DFT results

Sr2Ir2O7 (Fd-3m), 193Ir Mössbauer spectrum by DFT (r2SCAN) -> QS(Ir) -3.05 mm/s, Vzz at the Ir nucleus -19.8 ×10²¹ V/m², ηQ(Ir) 0.00
AgIrBr6 (C2/m), 193Ir Mössbauer spectrum by r²SCAN+rVV10 -> QS(Ir) 1.79 mm/s, Vzz at the Ir nucleus 11.5 ×10²¹ V/m², ηQ(Ir) 0.26
NaAu(NO3)4 (P21/c), 197Au Mössbauer spectrum by DFT (r2SCAN) -> QS(Au) 0.88 mm/s, Vzz at the Au nucleus 8.11 ×10²¹ V/m², ηQ(Au) 0.36
BaIrN (P42/mmc), 193Ir Mössbauer spectrum by DFT (r2SCAN) -> QS(Ir) -8.67 mm/s, Vzz at the Ir nucleus -56.1 ×10²¹ V/m², ηQ(Ir) 0.13
HfTiCo2Ir2Ga2 (P-4m2), 193Ir Mössbauer spectrum by DFT (r2SCAN) -> QS(Ir) 0.13 mm/s, Vzz at the Ir nucleus 0.82 ×10²¹ V/m², ηQ(Ir) 0.40
Ba5Au2O2 (C2/m), 197Au Mössbauer spectrum by r²SCAN+rVV10 -> QS(Au) 1.53 mm/s, Vzz at the Au nucleus 13.2 ×10²¹ V/m², ηQ(Au) 0.77
Sc4Rh2PdAu (R-3m), 197Au Mössbauer spectrum by DFT (r2SCAN) -> QS(Au) -0.02 mm/s
Ag5AuSe3 (P-1), 197Au Mössbauer spectrum by DFT (r2SCAN) -> QS(Au) 2.71 mm/s, Vzz at the Au nucleus 24.6 ×10²¹ V/m², ηQ(Au) 0.48